Simulation summary

crystal, symmetry, system, theory, remark, surface energy σ [J m-2]
ZrSi2, Cmcm, "(100) surface, 5.5 Å film", SCAN+rVV10, doubtful: it includes the strain energy of another functional's geometry, 2.28